Simulation summary

PBEsol run on Nb1 O8 Ta1 Ti2 in Pm, No. 6 (remark: doubtful: the cell and its end members may not have kept one structure) finished: alloy formation enthalpy from the Pmn21 parent compounds TiNbO4 and TiTaO4 = -0.957 meV/atom